Calculated properties

Be2PdS3 in P-4m2 was studied in HSEsol, where its theoretical direct band gap equals 2.10 eV, its mass density equals 3.96 g cm⁻³ and its signed distance to the hull of all other phases (positive above) equals 5 meV atom⁻¹. Within HSEsol, KCuTe in P6$_{3}$/mmc, hexagonal is found to have a theoretical direct band gap of 1.63 eV, a mass density of 4.54 g cm⁻³ and a signed distance to the hull of all other phases (positive above) of -39 meV atom⁻¹. KInS$_{2}$ in I4/mcm, tetragonal was studied in HSEsol, where its theoretical direct band gap equals 3.26 eV, its mass density equals 3.66 g cm⁻³ and its signed distance to the hull of all other phases (positive above) equals 25 meV atom⁻¹. Within HSE06 hybrid DFT, Tl$_{3}$VO$_{4}$ (thallium(I) orthovanadate) in Imm2, orthorhombic is found to have a theoretical direct band gap of 3.41 eV. Na(NH$_{3}$)BH$_{4}$ in Cc, monoclinic was studied in r2SCAN meta-GGA, where its theoretical direct band gap equals 5.85 eV. Within HSE06 hybrid DFT, Li2C2O4 in Pnnm is found to have a theoretical direct band gap of 5.86 eV and a mass density of 1.95 g cm⁻³. CsAlPoTe in I212121 was studied in HSEsol, where its theoretical direct band gap equals 2.40 eV, its mass density equals 5.17 g cm⁻³ and its signed distance to the hull of all other phases (positive above) equals 59 meV atom⁻¹. Within r2SCANh, CsLiS in P4/nmm, tetragonal is found to have a theoretical direct band gap of 3.54 eV, a mass density of 3.66 g cm⁻³ and a signed distance to the hull of all other phases (positive above) of -12 meV atom⁻¹.